Task: estimate the r2SCAN result for a neutral In-on-Ag antisite (site 3 of 10) in Ag10In3SnSb2 (space group Pm) (32-atom cell, from the pure elements).
Answer: energy of formation 0.3 eV

Task: estimate the HSE06 result for the (0 1 0) surface plane of La2PdGe2 (space group C2/m) (d_slab = 6.6 Å) (remark: doubtful: it includes the strain energy of another functional's geometry).
Answer: specific surface energy 1.3 J/m^2

Q: What does MACE-MPA-0 (machine-learned potential) give for a neutral titanium-on-aluminum antisite (TiAl) in Ti2IrRhNi2Al2 (space group P-4m2) (32-atom supercell, referenced to the pure elements)?
A: The energy of formation is 0.9 eV.

Q: What does PBEsol give for a neutral hafnium-on-palladium antisite (HfPd) in Hf2ZrPd4Si4 (space group C2/m) (33-atom supercell, referenced to the pure elements)?
A: The energy of formation is 2.3 eV.

Q: What does r2SCAN give for the (0 1 0) surface plane of Ca2CdSb2 (space group Pnma) (d_slab = 9.2 Å)?
A: The EA is 3.2 eV.

Task: estimate the LDA result for boron incorporated on the germanium sublattice (BGe) in zinc germanate (space group I4_1/amd) (1/4 substitution) (remark: doubtful: the moment doesn't fit the electron count, so bands are partly filled on this k-mesh).
Answer: M_tot per cell 0.569 Bohr magnetons and highest spin magnetic moment among all atomic sites 0.084 Bohr magnetons

Task: estimate the EAM (force field) result for Ta5Au (space group Cmmm) (remark: doubtful: it relaxed to a cell whose proportions differ from the given one's by over 8%; without LO-TO splitting).
Answer: highest Γ-point phonon frequency 155 cm-1

Q: What does AM05 give for the (0 1 0) surface plane of BaAgF5 (space group P-1) (d_slab = 13.5 Å)?
A: The EA is 6.5 eV.

Q: What does r2SCAN-L give for MnFe5Co6 (space group Immm)?
A: The electronic density of states near the Fermi level (within about 0.4 eV) is 0.502 states/eV per atom, the spin polarization P close to the Fermi level is -42.82 % and the highest spin magnetic moment among all atomic sites is 3.361 Bohr magnetons.

Task: estimate the vdW-DF3-opt1 result for the (1 0 0) surface plane of PtAg3 (space group I4/mmm) (d_slab = 8.1 Å).
Answer: electronic density of states near the Fermi level (within about 0.2 eV) 0.308 states/eV per atom

Q: What does r2SCAN give for the (001) surface of Ti2Pt3 (space group Cmcm) (4.6 Å film)?
A: The specific surface energy is 1.6 J/m^2.

Task: estimate the HSE06 result for the (100) surface of K2CN2 (space group C2/m) (10.9 Å film).
Answer: specific surface energy 0.5 J/m^2

Q: What does r2SCAN give for the (1 0 0) surface plane of In4AlAs2Sb3 (space group Imm2) (d_slab = 6.6 Å)?
A: The IP is 4.8 eV.

Q: What does r2SCAN give for the (1 1 0) surface plane of Nb3Au (space group P4/mmm) (d_slab = 11.9 Å)?
A: The mean distance to the closest neighbouring atom is 2.759 Å, the vertical distance between the film's topmost and bottommost nuclei is 9.497 Å and the shortest nearest-neighbor distance is 2.692 Å.

Task: estimate the r2SCAN result for sulfur incorporated on the oxygen sublattice (SO) in Ba2Mn2As2O (space group C2/m) (1/4 substitution).
Answer: a-axis length 12.22 Å, length of lattice vector b 4.231 Å, unit-cell edge length c 7.602 Å, mean distance between the dopant and its 2 nearest neighbours 2.344 Å and ΔV/V (per-atom volumes) 3.246 %

Task: estimate the MACE-MPA-0 (machine-learned potential) result for Ta4WC5 (space group C2/m) (remark: without LO-TO splitting).
Answer: highest Γ-point phonon frequency 645 cm-1

Task: estimate the HSE06 result for NiRu2Cu2Al5 (space group Cm).
Answer: formation energy per atom -0.4 eV per atom

Task: estimate the PBEsol result for the (11-20) surface plane of Zr4SnC2Se (space group P-6m2) (d_slab = 8.5 Å).
Answer: work function φ 3.5 eV

Q: What does r2SCAN give for neutral interstitial sulfur (S_i) in Nb6InS8 (space group P3) (30-atom supercell, referenced to the pure elements)?
A: The energy of formation is 0.5 eV.

Q: What does r2SCAN give for a neutral Ir vacancy (site 1 of 2) in BaLa8Ir4 (space group P-1) (26-atom cell, from the pure elements)?
A: The energy of formation is 2.4 eV.

Q: What does PBEsol give for thallium hexafluoroantimonate (space group C2/m)?
A: The calculated minimum vertical band gap is 4.384 eV.

Task: estimate the r2SCAN result for a neutral potassium-site vacancy (VK) (18-fold site) in K3Au3As2 (space group R-3m) (32 atoms per supercell).
Answer: mean outward NN displacement Δr around the defect -0.033 Å and largest displacement magnitude among host-lattice atoms 0.273 Å

Q: What does HSE06 give for the (10-10) surface plane of β-germanium nitride (space group P6_3/m) (d_slab = 13.9 Å)?
A: The EA is 5.1 eV.

Task: estimate the PBEsol result for the (010) surface of Fr2Na3Br5 (space group C2/m) (9.3 Å film).
Answer: EA 2.2 eV